First-principles data

Crystal & Symmetry & Method & G-modulus [GPa] & Elastic modulus (E) [GPa] \\
\hline
Fe2GaSi & Fm-3m, no. 225 & r²SCAN & 117 & 264 \\